Computed values

AgNiPt$_{4}$ in P4/mmm | PBEsol+DMFT | computed band gap 0.00 eV
InGa3N2As2 in Cm, (010) surface, 9.0 Å film | HSE06 | computed band gap 0.40 eV